We ran r2SCAN+rVV10 on Ca6 N1 Se1 Sn2 (space group No. 225) and found that its average net Bader charge per Ca atom is 1.36 e, its average net Bader charge per Sn atom is -2.26 e, its average net Bader charge per N atom is -2.06 e and its average net Bader charge per Se atom is -1.60 e.